First-principles data

crystal & symmetry & theory & reflectance (λ = 450 nm) [%] & reflectance (λ = 550 nm) [%] & reflectance (λ = 633 nm) [%] & reflectance (λ = 650 nm) [%] \\
\hline
Y2Rh5ZnB2 & P4/mbm & r²SCAN & 46 & 49 & 51 & 51 \\
Ru2Ba2As2N & C2/m & r²SCAN & 40 & 43 & 43 & 43 \\
Y2ScIn & P4/mmm & r²SCAN & 39 & 53 & 61 & 60 \\
CoMnTa & Imma & r²SCAN & 57 & 60 & 61 & 61 \\
Cu2Ni5Fe & I4/mmm & r²SCAN & 64 & 68 & 71 & 70 \\
V3C2P & P6_3/mmc & r²SCAN & 47 & 50 & 60 & 61 \\
V2MnB2 & Immm & r²SCAN & 51 & 50 & 57 & 58 \\
Pt2RuY3 & Cmmm & r²SCAN & 42 & 51 & 56 & 58 \\
AuPd8Te2 & C2/m & r²SCAN & 58 & 59 & 62 & 62 \\
AlAg7 & P4/mmm & r²SCAN & 61 & 90 & 92 & 92 \\
Sn2In2Ag5 & P-1 & r²SCAN & 79 & 80 & 78 & 78 \\
Hf5ZrZn6 & Immm & r²SCAN & 56 & 58 & 55 & 55 \\
neodymium tetraboride & P4/mbm & r²SCAN & 33 & 31 & 40 & 41 \\
Ir3Te4Se2 & C2/m & r²SCAN & 51 & 49 & 48 & 48 \\
In6ZnMg5 & Immm & r²SCAN & 86 & 85 & 83 & 83 \\
PaNaSe2 & R-3m & r2SCAN+rVV10 & 18 & 12 & 30 & 32 \\